Relaxed structures from a DFT study of an As dangling bond (backed by two Ga and one As) near the interface of Al2O3 on As-terminated GaAs(001)

They can include metastable forms and reference structures, such as a clean host or a free molecule. Learned potentials proposed many of the starting structures, and made any amorphous part.

A reaction's end (Al56As56Ga48H6O78), relaxed in r2SCAN:
244
Lattice="11.3358 0 0 0 11.3358 0 -0.0883 -0.3394 31.3893" pbc="T T T"
As 9.738 3.512 0.086
As 3.62 3.536 0.277
As 1.148 6.564 0.279
As 7.536 7.297 0.311
As 0.879 0.399 0.386
H 0.084 5.494 0.494
As 10.322 10.027 0.556
As 4.857 10.155 0.744
As 6.555 0.595 0.93
Ga 8.616 5.301 1.436
Ga 11.23 2.524 1.656
Ga 2.712 5.29 1.705
Ga 5.348 2.671 1.795
Ga 0.045 8.079 1.824
Ga 5.908 8.182 1.885
Ga 2.757 11.014 1.898
Ga 8.581 10.955 2.083
As 7.077 3.973 3.009
As 9.856 6.695 3.149
As 4.247 6.75 3.064
As 1.345 3.868 3.189
As 4.112 1.155 3.315
As 9.949 1.175 3.299
As 1.442 9.491 3.27
As 7.153 9.548 3.457
Ga 5.661 5.336 4.508
Ga 8.418 2.579 4.587
Ga 11.282 5.301 4.587
Ga 2.875 8.079 4.634
Ga 0.004 10.984 4.649
Ga 2.723 2.552 4.719
Ga 8.552 8.058 4.736
Ga 5.614 11.038 4.682
As 7.059 1.126 6.04
As 9.857 3.932 6.047
As 4.242 3.961 6.018
As 1.403 6.693 6.021
As 1.373 1.063 6.101
As 7.034 6.691 6.06
As 4.219 9.567 6.056
As 9.943 9.558 6.073
Ga 8.483 10.999 7.445
Ga 5.632 2.531 7.451
Ga 11.267 2.488 7.469
Ga 2.818 5.325 7.476
Ga 8.457 5.313 7.494
Ga 0.023 8.134 7.459
Ga 5.647 8.16 7.464
Ga 2.81 10.983 7.496
As 4.24 1.094 8.871
As 9.875 1.069 8.897
As 1.381 3.895 8.872
As 7.043 3.904 8.904
As 9.901 6.747 8.866
As 4.223 6.76 8.89
As 1.399 9.548 8.896
As 7.069 9.581 8.87
Ga 2.807 2.489 10.299
Ga 8.457 2.487 10.316
Ga 11.294 5.315 10.286
Ga 5.644 5.352 10.303
Ga 2.81 8.156 10.331
Ga 8.486 8.156 10.29
Ga 5.667 11.023 10.29
Ga 11.295 10.954 10.293
As 1.389 1.035 11.677
As 4.226 3.943 11.701
As 9.839 3.946 11.714
As 1.38 6.706 11.717
As 7.083 6.741 11.73
As 4.239 9.612 11.692
As 9.866 9.56 11.735
As 7.081 1.068 11.755
Ga 11.249 2.448 13.012
Ga 5.682 2.568 13.104
Ga 11.257 8.084 13.114
Ga 5.68 8.219 13.079
Ga 2.83 11.007 13.14
Ga 2.797 5.311 13.163
Ga 8.445 5.331 13.241
Ga 8.487 10.978 13.214
As 1.353 3.768 14.434
As 9.948 1.091 14.54
As 4.254 1.191 14.484
As 4.285 6.813 14.498
As 1.377 9.493 14.458
As 7.031 9.542 14.617
As 7.03 3.891 14.682
As 9.901 6.728 14.668
Ga 11.223 5.035 15.905
Ga 2.826 8.178 15.919
Ga 0.108 10.975 15.902
Ga 5.655 11.135 15.904
Ga 2.792 2.496 15.989
Ga 5.482 5.311 16.022
Ga 8.529 2.431 16.079
Ga 8.532 8.224 16.123
As 1.913 6.064 17.009
As 9.575 10.146 17.143
As 3.699 10.199 17.154
As 1.846 0.612 17.395
As 3.695 4.344 17.437
As 7.035 1.023 17.543
As 10.122 3.587 17.5
As 7.045 6.688 17.502
H 5.938 2.11 17.717
H 1.427 6.294 18.427
Al 8.697 5.209 18.584
Al 10.038 9.84 19.41
Al 4.242 10.258 19.501
O 9.738 6.112 19.684
Al 6.397 7.391 19.722
O 10.902 8.328 19.955
O 5.069 8.73 20.018
O 5.308 0.287 20.092
O 8.183 4.339 20.148
O 8.408 10.131 20.118
O 2.238 7.493 20.23
O 2.574 10.31 20.174
Al 7.268 0.125 20.282
O 2.725 1.987 20.259
Al 1.476 0.57 20.401
O 5.475 3.246 20.418
Al 1.192 9.072 20.39
O 0.061 10.652 20.409
O 5.13 6.254 20.451
O 8.253 1.602 20.558
Al 4.44 1.793 20.571
O 0.256 1.962 20.601
O 0.354 4.63 20.615
Al 3.944 7.549 20.705
Al 7.242 3.068 20.81
O 2.842 4.683 20.802
Al 1.546 5.911 20.775
O 7.748 7.743 20.79
Al 1.532 3.266 20.932
Al 9.886 4.756 20.917
Al 9.596 7.42 20.913
Al 4.591 4.695 21.132
Al 9.982 1.661 21.28
Al 7.875 9.236 21.858
O 9.693 3.27 22.065
O 9.609 8.902 22.147
O 7.205 10.918 22.114
O 9.737 6.054 22.166
O 1.067 9.054 22.167
O 1.77 0.615 22.275
O 4.395 1.699 22.343
O 3.767 7.712 22.441
Al 10.937 10.126 22.382
O 10.142 0.405 22.493
O 1.325 6.366 22.499
O 7.008 2.908 22.588
O 1.481 3.44 22.879
O 4.843 4.528 22.851
O 4.148 10.241 22.941
Al 3.402 0.386 23.014
Al 2.072 7.909 23.015
O 6.685 8.521 23.164
Al 4.942 8.805 23.263
Al 5.447 2.605 23.442
Al 8.567 3.062 23.416
Al 1.341 1.795 23.562
Al 7.511 0.221 23.746
Al 1.311 5.056 23.69
Al 9.533 5.933 23.889
O 8.633 1.547 24.23
O 11.212 10.338 24.186
O 6.01 0.934 24.357
O 8.492 4.509 24.37
Al 10.046 0.41 24.53
O 2.738 1.127 24.49
O 8.752 7.388 24.455
O -0.038 1.805 24.603
Al 4.603 5.055 24.587
O 11.098 5.365 24.634
O 2.757 5.604 24.582
O 8.658 10.412 24.555
O 2.06 8.482 24.671
Al 6.741 7.66 24.817
O 4.968 3.321 24.95
O 4.928 8.233 24.934
O 6.286 5.929 25.023
Al 9.114 8.886 25.337
Al 0.779 9.52 25.397
Al 7.5 4.888 25.844
Al 3.488 8.995 25.803
O 4.243 10.591 25.938
Al 5.607 0.359 25.988
Al 2.85 0.544 26.179
O 7.571 8.513 26.263
O 10.726 8.751 26.285
Al -0.02 1.99 26.383
Al 2.729 6.029 26.375
O 1.904 10.349 26.401
O 10.301 0.521 26.502
O 4.144 5.033 26.481
Al 10.819 5.118 26.462
O 8.995 5.619 26.614
Al 4.742 3.385 26.728
O 4.454 1.511 26.826
O 1.704 1.872 26.813
O 6.984 0.033 26.914
O 10.618 3.471 26.958
O 6.563 3.834 26.976
O 1.125 5.621 26.953
O 3.167 7.679 26.964
Al 7.711 8.399 27.99
Al 11.112 8.691 28.103
Al 10.326 0.326 28.274
O 3.75 3.144 28.419
Al 8.835 5.649 28.396
O 7.423 6.734 28.494
Al 6.935 0.125 28.63
Al 1.731 2.365 28.558
O 9.405 8.607 28.616
Al 4.439 1.386 28.73
O 11.202 1.78 28.731
O 10.549 5.512 28.69
O 1.035 7.625 28.674
O 0.187 10.347 28.665
Al 6.809 3.568 28.765
Al 2.954 7.711 28.758
O 6.228 1.912 28.947
O 8.488 4.013 28.895
Al 1.041 5.745 28.889
O 5.133 -0.251 28.985
O 8.796 0.019 29.11
O 2.657 0.887 29.061
Al 10.553 3.545 29.078
O 1.076 3.903 29.135
O 2.9 5.901 29.058
O 7.107 9.534 29.223
O 4.835 7.794 29.292
O 5.63 4.88 29.352
O 2.934 9.429 29.379
Al 3.886 4.492 29.62
Al 1.744 10.747 29.556
Al 6.097 6.571 29.734
Al 4.747 9.547 29.743
Al 8.799 9.733 29.957
H 6.828 0.443 30.86
H 7.204 3.22 31.081
H 6.483 3.458 31.059

A reaction's end (Al56As56Ga48H6O78), relaxed in r2SCAN:
244
Lattice="11.3358 0 0 0 11.3358 0 -0.0883 -0.3394 31.3893" pbc="T T T"
H 8.923 2.591 0.021
As 9.948 3.711 0.145
As 3.695 3.517 0.278
As 1.137 6.524 0.289
As 7.518 7.289 0.302
As 0.881 0.366 0.399
As 6.673 0.549 0.478
As 10.3 10.034 0.59
H 0.099 5.501 0.677
As 4.898 10.166 0.718
Ga 8.508 5.364 1.557
Ga 11.312 2.43 1.73
Ga 5.49 2.459 1.665
Ga 2.776 5.265 1.689
Ga 0.047 8.106 1.805
Ga 5.897 8.208 1.873
Ga 2.808 10.981 1.883
Ga 8.447 11.041 1.998
As 7.055 3.902 2.998
As 4.262 6.747 3.056
As 1.382 3.865 3.179
As 9.881 6.709 3.157
As 4.159 1.137 3.274
As 9.912 1.143 3.281
As 1.464 9.48 3.258
As 7.165 9.557 3.431
Ga 5.663 5.311 4.488
Ga 8.438 2.576 4.59
Ga 11.293 5.284 4.581
Ga 2.886 8.067 4.63
Ga 0.008 10.968 4.619
Ga 2.766 2.525 4.684
Ga 8.549 8.072 4.722
Ga 5.624 11.02 4.655
As 7.066 1.111 6.025
As 4.251 3.945 6.006
As 9.872 3.923 6.045
As 1.413 6.679 6.011
As 7.043 6.676 6.034
As 4.231 9.556 6.045
As 1.388 1.052 6.065
As 9.953 9.553 6.061
Ga 5.643 2.514 7.439
Ga 0.027 8.123 7.447
Ga 5.655 8.142 7.447
Ga 8.49 10.992 7.433
Ga 11.288 2.47 7.452
Ga 2.826 5.309 7.465
Ga 8.463 5.307 7.482
Ga 2.813 10.969 7.476
As 4.243 1.08 8.856
As 9.887 1.058 8.882
As 1.389 3.881 8.862
As 7.05 3.893 8.891
As 4.23 6.746 8.877
As 9.906 6.737 8.855
As 1.405 9.537 8.882
As 7.075 9.567 8.854
Ga 2.814 2.474 10.29
Ga 8.465 2.475 10.303
Ga 5.649 5.338 10.293
Ga 11.298 5.301 10.275
Ga 2.815 8.143 10.317
Ga 8.49 8.145 10.281
Ga 11.3 10.94 10.282
Ga 5.67 11.008 10.275
As 1.392 1.022 11.668
As 7.085 1.056 11.741
As 4.23 3.93 11.693
As 9.843 3.934 11.704
As 1.383 6.695 11.705
As 7.086 6.73 11.721
As 9.869 9.549 11.727
As 4.242 9.599 11.681
Ga 11.251 2.435 13.004
Ga 5.686 2.553 13.095
Ga 11.259 8.072 13.106
Ga 5.682 8.207 13.071
Ga 2.832 10.992 13.131
Ga 2.798 5.299 13.154
Ga 8.447 5.319 13.233
Ga 8.488 10.966 13.205
As 1.352 3.758 14.427
As 9.947 1.08 14.534
As 4.256 1.177 14.474
As 4.284 6.802 14.489
As 1.377 9.482 14.452
As 7.03 9.531 14.61
As 7.031 3.879 14.674
As 9.901 6.718 14.662
Ga 11.22 5.023 15.901
Ga 2.825 8.167 15.913
Ga 0.106 10.964 15.897
Ga 5.654 11.124 15.901
Ga 2.792 2.483 15.979
Ga 5.48 5.3 16.015
Ga 8.526 2.42 16.075
Ga 8.529 8.214 16.119
As 1.913 6.051 17.004
As 9.572 10.135 17.141
As 3.695 10.189 17.151
As 1.845 0.604 17.388
As 3.695 4.329 17.43
As 7.029 1.016 17.54
As 10.114 3.58 17.498
As 7.034 6.681 17.5
H 5.931 2.102 17.709
H 1.431 6.282 18.422
Al 8.682 5.199 18.582
Al 10.022 9.834 19.413
Al 4.226 10.251 19.501
O 9.719 6.104 19.684
Al 6.378 7.383 19.721
O 10.883 8.321 19.96
O 5.051 8.722 20.02
O 5.294 0.278 20.095
O 8.167 4.326 20.148
O 8.392 10.125 20.122
O 2.22 7.487 20.231
O 2.559 10.303 20.177
Al 7.251 0.117 20.288
O 2.71 1.976 20.273
Al 1.461 0.56 20.415
O 5.458 3.237 20.425
O 5.111 6.246 20.45
Al 1.174 9.066 20.394
O 0.045 10.645 20.411
O 8.237 1.592 20.566
Al 4.426 1.782 20.582
O 0.24 1.952 20.607
O 0.336 4.621 20.618
Al 3.926 7.542 20.709
Al 7.224 3.059 20.816
O 2.823 4.674 20.803
Al 1.528 5.904 20.774
O 7.727 7.736 20.792
Al 1.515 3.258 20.938
Al 9.868 4.748 20.917
Al 9.575 7.413 20.911
Al 4.573 4.688 21.135
Al 9.966 1.65 21.287
Al 7.853 9.227 21.865
O 9.676 3.261 22.068
O 7.185 10.911 22.122
O 9.715 6.047 22.163
O 9.588 8.892 22.151
O 1.048 9.047 22.171
O 1.752 0.606 22.288
O 4.39 1.68 22.354
O 3.747 7.704 22.444
Al 10.917 10.112 22.392
O 10.129 0.394 22.501
O 1.305 6.36 22.497
O 6.989 2.894 22.597
O 1.46 3.431 22.884
O 4.824 4.527 22.852
Al 3.383 0.376 23.025
Al 2.052 7.901 23.02
O 4.124 10.23 22.954
O 6.663 8.513 23.171
Al 4.92 8.796 23.273
Al 8.551 3.053 23.419
Al 5.437 2.579 23.461
Al 1.324 1.788 23.575
Al 1.29 5.049 23.687
Al 7.492 0.214 23.756
Al 9.509 5.931 23.884
O 8.62 1.539 24.233
O 11.183 10.315 24.198
O 6.004 0.924 24.399
O 8.471 4.505 24.365
Al 10.027 0.398 24.54
O 2.726 1.126 24.498
O 8.735 7.383 24.463
O -0.054 1.791 24.618
Al 4.58 5.051 24.583
O 11.075 5.364 24.629
O 2.734 5.598 24.58
O 8.632 10.405 24.568
O 2.036 8.467 24.677
Al 6.717 7.66 24.828
O 4.904 8.228 24.944
O 4.946 3.318 24.952
O 6.263 5.927 25.022
Al 9.097 8.88 25.348
Al 0.758 9.504 25.411
Al 7.475 4.884 25.834
Al 3.465 9.002 25.814
Al 5.617 0.353 26.049
O 4.246 10.589 25.96
Al 2.85 0.54 26.183
O 7.551 8.512 26.269
O 10.703 8.74 26.307
Al -0.04 1.965 26.402
Al 10.798 5.129 26.449
Al 2.704 6.029 26.368
O 1.903 10.339 26.39
O 10.274 0.5 26.502
O 4.119 5.03 26.482
O 8.967 5.605 26.613
Al 4.713 3.381 26.727
O 4.435 1.517 26.841
O 1.687 1.862 26.814
O 10.597 3.473 26.945
O 6.97 0.064 27.024
O 6.545 3.83 26.969
O 1.102 5.621 26.952
O 3.134 7.675 26.966
Al 7.69 8.41 28
Al 11.075 8.687 28.134
Al 10.284 0.301 28.277
O 3.683 3.148 28.417
Al 8.803 5.641 28.393
Al 1.747 2.381 28.548
O 7.403 6.731 28.49
O 9.37 8.624 28.647
O 11.149 1.778 28.697
O 10.519 5.502 28.672
O 1.001 7.614 28.694
O 0.173 10.347 28.662
Al 6.887 0.138 28.763
Al 4.405 1.388 28.754
Al 6.785 3.568 28.752
Al 2.929 7.704 28.759
Al 10.533 3.539 28.945
O 8.483 3.984 28.901
Al 1.013 5.741 28.899
O 5.071 -0.253 28.981
O 6.167 1.945 28.99
O 2.623 0.89 29.072
O 1.032 3.895 29.115
O 2.869 5.895 29.079
O 8.781 0.018 29.155
O 7.056 9.509 29.236
O 5.608 4.88 29.328
O 4.804 7.779 29.278
O 2.902 9.418 29.376
Al 3.868 4.487 29.626
Al 1.725 10.743 29.551
Al 6.068 6.57 29.721
Al 4.724 9.535 29.74
Al 8.726 9.745 30.014
H 7.196 3.388 31.06
H 6.469 3.565 31.113

A reaction's end (Al56As56Ga48H6O78), relaxed in HSE06:
244
Lattice="11.3358 0 0 0 11.3358 0 -0.0883 -0.3394 31.3893" pbc="T T T"
As 9.73 3.514 0.058
As 3.61 3.531 0.266
As 1.127 6.542 0.258
As 7.55 7.327 0.297
As 0.871 0.399 0.381
H 0.066 5.479 0.502
As 10.33 10.043 0.55
As 4.859 10.161 0.745
As 6.547 0.59 0.925
Ga 8.616 5.313 1.408
Ga 11.226 2.538 1.64
Ga 2.714 5.296 1.689
Ga 5.35 2.68 1.783
Ga 0.044 8.08 1.801
Ga 5.911 8.182 1.875
Ga 2.755 11.018 1.89
Ga 8.579 10.961 2.074
As 7.08 3.983 2.991
As 9.854 6.7 3.131
As 4.246 6.754 3.051
As 1.347 3.874 3.175
As 4.115 1.162 3.301
As 9.951 1.183 3.286
As 1.438 9.492 3.255
As 7.151 9.553 3.448
Ga 5.662 5.338 4.497
Ga 8.416 2.586 4.574
Ga 11.28 5.307 4.573
Ga 2.875 8.083 4.624
Ga 0.003 10.987 4.635
Ga 2.722 2.555 4.709
Ga 8.552 8.061 4.726
Ga 5.612 11.044 4.671
As 7.059 1.131 6.031
As 9.856 3.936 6.037
As 4.242 3.965 6.009
As 1.402 6.696 6.012
As 4.218 9.571 6.047
As 1.373 1.065 6.093
As 7.033 6.694 6.052
As 9.943 9.563 6.064
Ga 5.632 2.535 7.445
Ga 8.482 11.004 7.439
Ga 11.266 2.491 7.462
Ga 2.817 5.329 7.47
Ga 8.458 5.316 7.489
Ga 0.023 8.138 7.453
Ga 5.647 8.164 7.458
Ga 2.81 10.986 7.491
As 4.24 1.097 8.868
As 9.876 1.073 8.895
As 1.381 3.897 8.869
As 7.043 3.907 8.902
As 4.223 6.763 8.887
As 9.903 6.75 8.862
As 1.4 9.551 8.894
As 7.069 9.585 8.867
Ga 2.808 2.491 10.299
Ga 8.457 2.489 10.318
Ga 11.295 5.318 10.286
Ga 5.645 5.354 10.302
Ga 2.81 8.159 10.331
Ga 8.488 8.159 10.289
Ga 5.667 11.027 10.29
Ga 11.296 10.957 10.293
As 1.39 1.037 11.68
As 4.227 3.944 11.704
As 9.84 3.951 11.718
As 1.382 6.708 11.72
As 7.087 6.743 11.73
As 4.239 9.616 11.695
As 9.866 9.564 11.738
As 7.083 1.069 11.759
Ga 11.249 2.451 13.016
Ga 5.684 2.569 13.109
Ga 11.257 8.087 13.117
Ga 5.686 8.224 13.078
Ga 2.831 11.011 13.148
Ga 2.801 5.313 13.17
Ga 8.446 5.333 13.249
Ga 8.489 10.98 13.223
As 1.355 3.771 14.442
As 4.256 1.192 14.494
As 4.295 6.816 14.498
As 1.377 9.496 14.466
As 9.951 1.093 14.552
As 7.033 9.542 14.627
As 7.035 3.889 14.692
As 9.901 6.734 14.678
Ga 11.221 5.039 15.912
Ga 2.831 8.176 15.914
Ga 0.106 10.972 15.915
Ga 5.658 11.135 15.916
Ga 2.792 2.497 15.996
Ga 5.489 5.314 16.025
Ga 8.534 2.43 16.097
Ga 8.534 8.229 16.138
As 1.928 6.064 16.997
As 3.687 10.206 17.154
As 9.548 10.176 17.152
As 1.857 0.605 17.402
As 3.692 4.356 17.433
As 10.132 3.589 17.514
As 7.051 6.681 17.513
As 7.034 1.023 17.561
H 5.937 2.11 17.735
H 1.468 6.333 18.412
Al 8.702 5.205 18.596
Al 10.029 9.839 19.418
Al 4.23 10.253 19.503
O 9.735 6.11 19.701
Al 6.387 7.385 19.731
O 10.89 8.33 19.956
O 5.052 8.718 20.011
O 5.299 0.279 20.096
O 8.4 10.127 20.123
O 8.186 4.333 20.156
O 2.224 7.478 20.247
O 2.563 10.297 20.177
Al 7.266 0.125 20.282
O 2.722 1.981 20.271
Al 1.475 0.563 20.414
O 5.475 3.239 20.428
Al 1.179 9.066 20.401
O 0.056 10.647 20.421
O 5.12 6.249 20.463
O 8.255 1.598 20.565
Al 4.438 1.786 20.579
O 0.256 1.955 20.612
O 0.355 4.625 20.631
Al 3.933 7.543 20.71
Al 7.246 3.063 20.815
O 2.84 4.672 20.82
Al 1.548 5.898 20.806
O 7.738 7.743 20.796
Al 1.529 3.258 20.95
Al 9.884 4.757 20.929
Al 9.586 7.419 20.923
Al 4.589 4.687 21.142
Al 9.981 1.659 21.29
Al 7.869 9.238 21.858
O 9.689 3.266 22.068
O 9.601 8.901 22.146
O 7.205 10.918 22.115
O 9.735 6.053 22.178
O 1.054 9.044 22.173
O 1.773 0.614 22.283
O 4.397 1.695 22.349
O 3.764 7.717 22.443
Al 10.929 10.122 22.383
O 10.143 0.402 22.5
O 1.327 6.361 22.52
O 7.009 2.904 22.59
O 1.473 3.436 22.893
O 4.844 4.514 22.858
Al 3.404 0.386 23.021
Al 2.072 7.908 23.017
O 4.138 10.238 22.95
O 6.68 8.524 23.168
Al 4.939 8.809 23.27
Al 5.449 2.607 23.441
Al 8.564 3.059 23.417
Al 1.34 1.79 23.568
Al 7.516 0.223 23.744
Al 1.307 5.05 23.709
Al 9.531 5.927 23.902
O 8.638 1.546 24.228
O 11.205 10.331 24.186
O 6.016 0.931 24.356
O 8.483 4.505 24.368
Al 10.047 0.407 24.531
O 2.737 1.129 24.492
O 8.752 7.387 24.458
O -0.034 1.795 24.612
Al 4.604 5.046 24.592
O 11.093 5.357 24.65
O 2.76 5.593 24.588
O 8.66 10.414 24.556
O 2.059 8.479 24.67
Al 6.741 7.664 24.818
O 4.929 8.241 24.938
O 4.985 3.318 24.954
O 6.283 5.933 25.022
Al 9.116 8.887 25.332
Al 0.779 9.518 25.393
Al 7.491 4.887 25.839
Al 3.483 9 25.8
O 4.242 10.595 25.938
Al 5.605 0.36 25.985
Al 2.853 0.54 26.176
O 7.578 8.514 26.26
O 10.728 8.752 26.283
Al -0.015 1.98 26.39
Al 2.736 6.026 26.375
O 1.912 10.34 26.39
O 10.304 0.517 26.505
O 4.147 5.026 26.476
Al 10.819 5.114 26.485
O 8.987 5.605 26.605
Al 4.749 3.382 26.729
O 4.454 1.511 26.823
O 1.708 1.861 26.815
O 6.977 0.032 26.912
O 1.136 5.614 26.949
O 10.625 3.461 26.969
O 6.561 3.839 26.978
O 3.17 7.678 26.958
Al 7.722 8.399 27.986
Al 11.117 8.691 28.098
Al 10.331 0.321 28.274
O 3.762 3.143 28.414
Al 8.829 5.639 28.383
O 7.43 6.737 28.489
Al 6.936 0.119 28.623
Al 1.737 2.358 28.555
O 10.552 5.507 28.645
O 9.413 8.607 28.613
Al 4.446 1.385 28.723
O 11.215 1.771 28.727
O 1.038 7.623 28.667
Al 2.956 7.711 28.75
O 0.192 10.344 28.662
Al 6.804 3.57 28.766
O 6.23 1.91 28.942
O 8.478 4.018 28.896
Al 1.048 5.743 28.878
O 5.136 -0.252 28.988
O 8.801 0.018 29.104
O 2.665 0.886 29.062
Al 10.569 3.539 29.054
O 1.083 3.899 29.123
O 2.904 5.903 29.054
O 7.12 9.537 29.212
O 4.834 7.8 29.291
O 5.632 4.887 29.359
O 2.93 9.427 29.379
Al 3.888 4.492 29.613
Al 1.746 10.75 29.553
Al 6.101 6.581 29.729
Al 4.738 9.549 29.744
Al 8.804 9.733 29.947
H 6.821 0.43 30.855
H 7.199 3.216 31.078
H 6.473 3.448 31.056

A reaction's end (Al56As56Ga48H6O78), relaxed in HSE06:
244
Lattice="11.3358 0 0 0 11.3358 0 -0.0883 -0.3394 31.3893" pbc="T T T"
As 9.729 3.512 0.058
As 3.611 3.53 0.266
As 1.129 6.54 0.26
As 7.55 7.326 0.299
As 0.871 0.398 0.382
H 0.068 5.476 0.503
As 10.331 10.041 0.551
As 4.859 10.16 0.745
As 6.548 0.589 0.926
Ga 8.618 5.311 1.409
Ga 11.227 2.537 1.639
Ga 2.715 5.294 1.691
Ga 5.351 2.678 1.782
Ga 0.045 8.079 1.801
Ga 5.91 8.181 1.877
Ga 2.755 11.017 1.891
Ga 8.58 10.958 2.076
As 7.082 3.981 2.992
As 9.855 6.698 3.133
As 4.247 6.752 3.053
As 1.347 3.872 3.175
As 4.115 1.16 3.301
As 9.952 1.182 3.285
As 1.438 9.491 3.255
As 7.151 9.552 3.449
Ga 5.663 5.336 4.498
Ga 8.417 2.584 4.575
Ga 11.281 5.305 4.574
Ga 2.875 8.082 4.625
Ga 0.003 10.986 4.636
Ga 2.722 2.554 4.71
Ga 8.553 8.059 4.727
Ga 5.613 11.043 4.672
As 7.06 1.13 6.032
As 9.857 3.935 6.038
As 4.243 3.963 6.01
As 1.403 6.695 6.013
As 4.219 9.57 6.048
As 1.373 1.064 6.093
As 7.033 6.692 6.053
As 9.943 9.562 6.065
Ga 5.633 2.534 7.446
Ga 8.483 11.003 7.439
Ga 11.267 2.49 7.463
Ga 2.818 5.328 7.471
Ga 8.458 5.315 7.49
Ga 0.024 8.137 7.453
Ga 5.648 8.163 7.459
Ga 2.81 10.985 7.492
As 4.241 1.096 8.869
As 9.876 1.072 8.895
As 1.382 3.897 8.87
As 7.044 3.906 8.902
As 9.903 6.75 8.863
As 4.224 6.763 8.888
As 1.4 9.55 8.895
As 7.069 9.584 8.867
Ga 2.808 2.491 10.3
Ga 8.458 2.489 10.319
Ga 11.296 5.317 10.287
Ga 5.646 5.354 10.303
Ga 2.811 8.158 10.332
Ga 8.488 8.159 10.29
Ga 5.668 11.026 10.291
Ga 11.296 10.957 10.294
As 1.391 1.037 11.681
As 4.227 3.944 11.705
As 9.84 3.951 11.719
As 1.383 6.708 11.721
As 7.088 6.742 11.731
As 4.239 9.616 11.695
As 9.866 9.564 11.739
As 7.083 1.069 11.76
Ga 11.25 2.451 13.018
Ga 5.684 2.57 13.111
Ga 11.257 8.087 13.118
Ga 5.687 8.224 13.079
Ga 2.831 11.011 13.149
Ga 2.801 5.313 13.171
Ga 8.489 10.98 13.224
Ga 8.446 5.333 13.25
As 1.355 3.771 14.443
As 4.256 1.193 14.495
As 4.295 6.816 14.498
As 1.377 9.496 14.467
As 9.951 1.093 14.554
As 7.033 9.543 14.628
As 7.035 3.889 14.693
As 9.901 6.734 14.679
Ga 11.221 5.04 15.912
Ga 2.831 8.177 15.915
Ga 0.106 10.973 15.917
Ga 5.658 11.136 15.917
Ga 2.793 2.498 15.998
Ga 5.489 5.315 16.026
Ga 8.534 2.431 16.099
Ga 8.534 8.23 16.139
As 1.928 6.065 16.998
As 3.687 10.207 17.155
As 9.548 10.177 17.154
As 1.856 0.606 17.405
As 3.692 4.357 17.435
As 10.132 3.59 17.515
As 7.051 6.682 17.514
As 7.034 1.024 17.562
H 5.937 2.111 17.735
H 1.468 6.334 18.413
Al 8.702 5.206 18.597
Al 10.029 9.841 19.42
Al 4.23 10.254 19.504
O 9.735 6.111 19.702
Al 6.387 7.386 19.732
O 10.89 8.331 19.957
O 5.052 8.719 20.012
O 5.299 0.281 20.097
O 8.399 10.129 20.124
O 8.186 4.334 20.157
O 2.224 7.48 20.248
O 2.563 10.298 20.178
Al 7.266 0.127 20.283
O 2.722 1.983 20.273
Al 1.475 0.564 20.415
O 5.475 3.24 20.429
Al 1.179 9.068 20.402
O 0.056 10.649 20.422
O 5.12 6.25 20.464
O 8.255 1.599 20.566
Al 4.438 1.787 20.58
O 0.255 1.957 20.613
O 0.354 4.627 20.633
Al 3.933 7.544 20.711
Al 7.246 3.065 20.816
O 2.839 4.673 20.821
Al 1.548 5.899 20.807
O 7.737 7.745 20.797
Al 9.884 4.758 20.93
Al 9.586 7.42 20.924
Al 1.529 3.259 20.951
Al 4.589 4.688 21.143
Al 9.981 1.66 21.291
Al 7.869 9.239 21.858
O 9.689 3.268 22.07
O 9.601 8.902 22.147
O 7.204 10.919 22.116
O 9.734 6.054 22.18
O 1.054 9.046 22.175
O 1.773 0.616 22.285
O 4.397 1.696 22.35
O 3.764 7.718 22.444
Al 10.928 10.123 22.384
O 10.143 0.404 22.501
O 1.327 6.363 22.521
O 7.008 2.905 22.59
O 1.473 3.438 22.895
O 4.844 4.514 22.859
Al 3.403 0.388 23.023
Al 2.071 7.91 23.019
O 4.137 10.239 22.952
O 6.679 8.526 23.169
Al 4.939 8.81 23.271
Al 5.448 2.609 23.442
Al 8.564 3.061 23.418
Al 1.34 1.791 23.57
Al 7.516 0.224 23.745
Al 1.307 5.052 23.71
Al 9.531 5.929 23.904
O 8.637 1.547 24.229
O 11.204 10.331 24.188
O 6.015 0.932 24.358
O 8.483 4.507 24.369
Al 10.046 0.409 24.532
O 2.737 1.131 24.494
O 8.752 7.389 24.459
O -0.034 1.796 24.614
Al 4.604 5.048 24.593
O 2.76 5.594 24.589
O 8.659 10.416 24.557
O 11.093 5.359 24.651
O 2.058 8.481 24.672
Al 6.741 7.665 24.819
O 4.929 8.243 24.939
O 4.986 3.32 24.955
O 6.283 5.935 25.022
Al 9.116 8.889 25.333
Al 0.778 9.519 25.395
Al 7.491 4.889 25.84
Al 3.483 9.002 25.801
O 4.241 10.597 25.94
Al 5.605 0.362 25.987
Al 2.853 0.542 26.178
O 7.578 8.516 26.261
O 10.727 8.753 26.284
Al -0.016 1.98 26.394
Al 2.736 6.028 26.377
O 1.911 10.342 26.391
O 10.303 0.518 26.507
O 4.147 5.027 26.477
Al 10.819 5.116 26.486
O 8.987 5.607 26.606
Al 4.75 3.384 26.73
O 4.455 1.513 26.824
O 1.708 1.863 26.816
O 6.976 0.035 26.914
O 1.135 5.616 26.95
O 10.624 3.462 26.971
O 6.561 3.842 26.98
O 3.17 7.68 26.96
Al 7.721 8.402 27.986
Al 11.116 8.692 28.1
Al 10.329 0.321 28.276
O 3.761 3.145 28.415
Al 8.829 5.642 28.383
O 7.43 6.739 28.489
Al 6.935 0.121 28.625
Al 1.737 2.36 28.556
O 10.552 5.51 28.645
O 9.412 8.609 28.615
Al 4.446 1.387 28.725
O 11.213 1.772 28.726
O 1.038 7.624 28.669
O 0.192 10.345 28.663
Al 6.804 3.573 28.767
Al 2.955 7.713 28.751
O 6.229 1.914 28.943
O 8.479 4.021 28.898
Al 1.048 5.744 28.879
O 5.137 -0.249 28.99
O 8.799 0.018 29.106
O 2.665 0.888 29.063
Al 10.568 3.54 29.055
O 1.082 3.9 29.124
O 2.904 5.904 29.054
O 7.117 9.537 29.213
O 4.833 7.8 29.292
O 5.631 4.89 29.359
O 2.932 9.429 29.379
Al 3.888 4.494 29.614
Al 1.746 10.751 29.553
Al 6.101 6.583 29.728
Al 4.74 9.55 29.744
Al 8.802 9.733 29.95
H 6.822 0.435 30.857
H 7.198 3.222 31.08
H 6.473 3.454 31.057
